First-principles data

crystal & symmetry & functional & energy of formation [eV per atom] \\
\hline
SrCa2In2N4 & C2/m & HSE06 & -0.45 \\